DFT results

Formula; Space group; System; Functional; Remark; Result
am-InGaZnO4; -; "Ga atom (neighbours O at 1.75, 1.76 and 1.79 Å; nearest metal Ga at 3.04 Å; 2.08 Å from the defect) at an O vacancy (charge +2; the missing O was bonded to 2 Ga and 1 Zn; nearest metals Zn at 1.9 Å, Ga at 2.1 Å, Ga at 2.7 Å, In at 3.6 Å and Ga at 3.8 Å)"; r²SCAN; "not checked against measurements; a learned potential made the glass; includes a lasting rearrangement of the glass; without the cell's charged background, about 0.2 eV higher per unit of positive charge; with the core hole its sign may differ"; "initial-state Ga 1s binding-energy shift (relative to its element's mean in the defect-free film) 0.81 eV; initial-state Ga 1s binding-energy shift (relative to the same atom without the defect) 0.71 eV"
thermal ALD of Ru on Ru(0001) from Ru(dmpd)2, then O2, then NH3; -; doses: 10 Pa for 2 s then 100 Pa for 10 s then 100 Pa for 10 s, with 5 s purges, dmpd: 2,4-dimethylpentadienyl; a mean-field microkinetic model on RPBE//rev-vdW-DF2 (worse than guessing on published processes); "this model missed its lab check; the model has no sink for the precursor's carbon, so any that stays limits growth; no growth of Ru, with solid RuO2 favoured; that may be false, as this functional puts deposition too far uphill"; "net Ru growth per cycle (100 °C) 0.00 atoms/nm²; net Ru growth per cycle (200 °C) 0.00 atoms/nm²; net Ru growth per cycle (300 °C) -0.0095 atoms/nm²"
quartz (SiO2); P3221; C–C defect pair (C_O–C_Si), charge -1, spin 1/2, about C1 symmetry, nucleus: C with 1 C at 1.50 Å and 2 Si at 1.85 to 2.08 Å, part of the defect and with the most spin; r2SCAN on HSE06 geometries; this charge is never the stable one; net spin on the atom (in its Voronoi cell) 0.819 electrons
*CH3C(CH3)NCCHN → *CH3C(CH2)NCCHN + *H on the Al/Co-terminated CoAl(110) facet; -; -; harmonic transition-state theory on optB88-vdW//rev-vdW-DF2; the same calculation in rev-vdW-DF2 missed its lab check on barriers; "log10 of the forward rate constant in s⁻¹ (200 °C) 4.3; log10 of the forward rate constant in s⁻¹ (300 °C) 5.8; log10 of the forward rate constant in s⁻¹ (400 °C) 6.8; log10 of the backward rate constant in s⁻¹ (300 °C, per site at unit coverages) 5.4"
*C2H5 → *CH3CH + *H on the Al/Rh-terminated RhAl(110) facet; -; -; rev-vdW-DF2; this method missed its lab check; activation barrier from the adsorbed reactant 0.55 eV
cubic AlIr; Pm-3m; H trapped at a vacancy of Ir; RPBE on rescaled r2SCAN geometries; "not checked against measurements; the real crystal is probably full of vacancies, unlike this ideal one"; "log10 of the vacancies per host atom needed to trap half of the H (100 °C) -11.4; log10 of the vacancies per host atom needed to trap half of the H (400 °C) -6.5; log10 of the vacancies per host atom needed to trap half of the H (800 °C) -4.3"
isolated neutral He–Tc atom pair; -; lowest electronic state found; scalar-relativistic r2SCAN; -; "energy of the next electron configuration found above the lowest (0.07 Å apart) 0.04 eV; energy of the next electron configuration found above the lowest (0.1 Å apart) 0.19 eV; energy of the next electron configuration found above the lowest (0.125 Å apart) 0.25 eV; energy of the next electron configuration found above the lowest (0.15 Å apart) 0.23 eV; energy of the next electron configuration found above the lowest (0.2 Å apart) 0.23 eV; energy of the next electron configuration found above the lowest (0.25 Å apart) 0.43 eV"
the reaction Ru(EtCp)* → Ru* + (EtCp)* on Ru/Si-terminated CsCl-type RuSi(110); -; -; harmonic transition-state theory on r2SCAN+rVV10//rev-vdW-DF2; the same calculation in rev-vdW-DF2 missed its lab check on barriers; "log10 of the forward rate constant in s⁻¹ (200 °C) -12.1; log10 of the forward rate constant in s⁻¹ (300 °C) -7.8; log10 of the forward rate constant in s⁻¹ (400 °C) -4.7; log10 of the backward rate constant in s⁻¹ (300 °C, per site at unit coverages) 6.9"
the gas-phase ligand exchange SiCl4 + SiH(CH3)3 → SiHCl3 + SiCl(CH3)3; -; -; ωB97M-V//ωB97X-D3(BJ); not checked against measurements; activation enthalpy at 298 K (from separated reactants, singlet path) 164.7 kJ/mol
P42/nmc tetragonal modification of HfO2; -; clamped to the polar phase's (011) plane at +2% biaxial strain, in its own lowest orientation; HSE06 on r2SCAN+rVV10 geometries; "not checked against measurements; the tetragonal cell is distorted, and is tetragonal only on average"; computed band gap 5.95 eV
gas-phase reaction PtCl2 → PtCl + Cl; -; -; a collision-limit estimate on CCSD(T)//PBE0-D3(BJ); "not checked against measurements; spin-orbit coupling is treated only roughly; the program warned about an electronic state"; "log10 of an upper bound on the high-pressure rate constant in s⁻¹ (200 °C) -20.7; log10 of an upper bound on the high-pressure rate constant in s⁻¹ (300 °C) -14.2; log10 of an upper bound on the high-pressure rate constant in s⁻¹ (400 °C) -9.5"
tetragonal Al3Ti; I4/mmm; dissolved Mo, rich limits set by the pure elements or spontaneous vacancies, ignoring other compounds; RPBE on r2SCAN geometries; "the same calculation in r2SCAN missed its lab check; this route is in doubt"; "equilibrium activation energy of diffusion by Al vacancies, from its most stable site (Ti-rich) 2.86 eV; equilibrium activation energy of diffusion by Al vacancies, from its most stable site (Al-rich) 5.45 eV"